Computed values

Within DD-PBE0, O at an interstitial site in amorphous In-Ga oxide (In:Ga = 2:1 at. ratio) (at a site where it rests at charge 0 as a peroxide ion, with O bonded to Ga at 1.96 Å, Ga at 2.23 Å, and O bonded to Ga at 1.96 Å, In at 2.28 Å, Fermi level at the conduction band minimum, against ½O2) (remark: a learned potential made the glass; not checked against measurements, and a related check on crystals missed; a single hole may be bound too weakly; one site in one model) is found to have a charged-state formation energy (q = -1) of 0.39 eV.
Cl_i in a-In-Ga-Zn-O (In:Ga:Zn = 1:3:6) (at a site where it rests at charge -1 as a chloride ion, with Cl bonded to Zn at 2.28 Å, Zn at 2.34 Å, Fermi level at the conduction band minimum, against ½Cl2) was studied in HSE06 (remark: a learned potential made the glass; not checked against measurements; one site in one model), where its charged-state formation energy (q = -1) equals -0.86 eV.
Within r2SCAN+rVV10//rev-vdW-DF2, CH3O adsorbed on Si-terminated ZrSi2(021) (axes c < a < b) (remark: the same calculation in rev-vdW-DF2 missed its lab check) is found to have a formation energy (gas-phase references: CH$_4$, H$_2$O, H$_2$) of -0.50 eV.
CCHCH$_2$CCCH$_2$CHC(ads) on Rh(211) was studied in r2SCAN+rVV10//rev-vdW-DF2 (remark: the same calculation in rev-vdW-DF2 missed its lab check; the slab's lower magnetic state isn't used), where its E$_f$ (vs. CH$_4$(g), H$_2$(g)) equals 7.93 eV.